Calculated properties

We ran r²SCAN on Y4Rh7Si6 (Im-3m) and found that its imaginary part of the interband dielectric function at 3 eV is 15 and its imaginary part of the interband dielectric function at 5 eV is 8.9.